Calculated properties

tetragonal Sr2TiO4(001) covered by L-Mg2NF(001) was studied in r2SCAN+rVV10 with HSE06 band edges, where its VBO (Mg2NF relative to Sr2TiO4) equals 0.64 eV and its CBO (Mg2NF relative to Sr2TiO4) equals 0.78 eV.
Within r2SCAN+rVV10 with HSE06 band edges, hexagonal BeO(11-20) covered by trigonal BaMg2Sb2(10-11) is found to have a VBO (BaMg2Sb2 relative to BeO) of 5.40 eV and a CBO (BaMg2Sb2 relative to BeO) of -3.02 eV.
Within r2SCAN+rVV10 with HSE06 band edges, SiC(110) [F-43m] covered by rhombohedral Sr2NBr(10-14) is found to have a VBO (Sr2NBr relative to SiC) of -0.28 eV and a CBO (Sr2NBr relative to SiC) of 0.37 eV.
Experimentally, the interface of Ge with CuGaSe2 has a valence band offset of 0.62 eV (in size, amorphous Ge on fractured CuGaSe2, staggered gaps, photoemission). tetragonal CuGaSe2(110) covered by cubic Ge(110) was studied in r2SCAN+rVV10, where its VBO (Ge relative to CuGaSe2) equals 0.52 eV.
rhombohedral AlF3(10-11) covered by palmierite-type Ba3V2O8(0001) was studied in r2SCAN+rVV10 with HSE06 band edges, where its VBO (Ba3V2O8 relative to AlF3) equals 8.33 eV and its CBO (Ba3V2O8 relative to AlF3) equals 2.93 eV.
Within r2SCAN+rVV10 with dielectric-dependent hybrid r2SCAN band edges, I-42d ZnGeAs2(110) on I-42d ZnGeP2(110) (remark: not checked against measurements) is found to have a VBO (ZnGeAs2 relative to ZnGeP2) of 0.47 eV and a CBO (ZnGeAs2 relative to ZnGeP2) of -0.43 eV.
cubic BAs(110) covered by monoclinic Ta2O5(100) was studied in r2SCAN+rVV10 with HSE06 band edges, where its VBO (Ta2O5 relative to BAs) equals -3.86 eV and its CBO (Ta2O5 relative to BAs) equals -0.93 eV.
Within r2SCAN+rVV10 with HSE06 band edges, cubic ScN(100) covered by tetragonal MgF2(100) is found to have a VBO (MgF2 relative to ScN) of -6.27 eV and a CBO (MgF2 relative to ScN) of 2.43 eV.
tetragonal BaTiO3(110) covered by orthorhombic TlF(201) was studied in r2SCAN+rVV10 with HSE06 band edges, where its VBO (TlF relative to BaTiO3) equals -0.08 eV and its CBO (TlF relative to BaTiO3) equals 0.13 eV.
trigonal TiS2(0001) covered by tetragonal InGaP2(001) [zincblende (100)] was studied in r2SCAN+rVV10 with HSE06 band edges, where its VBO (InGaP2 relative to TiS2) equals 0.17 eV and its CBO (InGaP2 relative to TiS2) equals 1.34 eV.
Within r2SCAN+rVV10 with HSE06 band edges, orthorhombic MgGeN2(010) covered by antifluorite Na2O(110) is found to have a VBO (Na2O relative to MgGeN2) of -0.65 eV and a CBO (Na2O relative to MgGeN2) of -1.22 eV.
Within r2SCAN+rVV10 with HSE06 band edges, cubic CeO2(110) covered by cubic InSb(110) is found to have a VBO (InSb relative to CeO2) of 2.01 eV and a CBO (InSb relative to CeO2) of -1.38 eV.
cubic Xe(111) covered by monoclinic LuNbO4(010) was studied in r2SCAN+rVV10 with HSE06 band edges, where its VBO (LuNbO4 relative to Xe) equals -0.56 eV and its CBO (LuNbO4 relative to Xe) equals -2.32 eV.
Within HSE06, chalcopyrite ZnSnSb2(110) covered by tetragonal InGaSb2(112) [zincblende (110)], coincidence cell 2 (remark: not checked against measurements) is found to have a VBO (InGaSb2 relative to ZnSnSb2) of 0.03 eV and a CBO (InGaSb2 relative to ZnSnSb2) of -0.22 eV.
cubic CuBr(110) covered by cubic ZnS(110) was studied in r2SCAN+rVV10 with dielectric-dependent hybrid r2SCAN band edges (remark: not checked against measurements), where its VBO (ZnS relative to CuBr) equals -0.99 eV and its CBO (ZnS relative to CuBr) equals 0.29 eV.
Within r2SCAN+rVV10 with HSE06 band edges, P63/mmc SrIn2P2(0001) on F-43m BAs(111)B is found to have a VBO (SrIn2P2 relative to BAs) of 0.20 eV and a CBO (SrIn2P2 relative to BAs) of -0.55 eV.
F-43m LiZnP(110) on Fm-3m SrF2(110) was studied in r2SCAN+rVV10 with HSE06 band edges, where its VBO (LiZnP relative to SrF2) equals 6.52 eV and its CBO (LiZnP relative to SrF2) equals -0.69 eV.
Within r2SCAN+rVV10 with HSE06 band edges, I4/mmm Ba2SnO4(001) on P-4m2 InGaAs2(001) [zincblende (100)] is found to have a VBO (Ba2SnO4 relative to InGaAs2) of -2.95 eV and a CBO (Ba2SnO4 relative to InGaAs2) of 0.91 eV.
Pn-3m Cu2O(110) on Fddd Sc2Se3(001) was studied in r2SCAN+rVV10 with HSE06 band edges, where its VBO (Cu2O relative to Sc2Se3) equals -0.16 eV and its CBO (Cu2O relative to Sc2Se3) equals 0.54 eV.
tetragonal CuGaSe2(110) covered by monoclinic LaTaO4(100) was studied in r2SCAN+rVV10 with HSE06 band edges, where its VBO (LaTaO4 relative to CuGaSe2) equals -3.10 eV and its CBO (LaTaO4 relative to CuGaSe2) equals 0.53 eV.
Within r2SCAN+rVV10 with HSE06 band edges, rhombohedral Sb2TeSe2(0001) covered by monoclinic SrAl4O7(100) is found to have a VBO (SrAl4O7 relative to Sb2TeSe2) of -1.86 eV and a CBO (SrAl4O7 relative to Sb2TeSe2) of 3.23 eV.
tetragonal Ba4As2O(001) covered by monoclinic HfS3(001) was studied in r2SCAN+rVV10 with HSE06 band edges, where its VBO (HfS3 relative to Ba4As2O) equals -1.62 eV and its CBO (HfS3 relative to Ba4As2O) equals -0.81 eV.
Within r2SCAN+rVV10 with HSE06 band edges, tetragonal PbTiO3(100) covered by tetragonal PbClF(001) is found to have a VBO (PbClF relative to PbTiO3) of -2.53 eV.
Within r2SCAN+rVV10 with HSE06 band edges, orthorhombic In4Te3(100) covered by trigonal SrMg2As2(0001) is found to have a VBO (SrMg2As2 relative to In4Te3) of -0.55 eV and a CBO (SrMg2As2 relative to In4Te3) of 0.84 eV.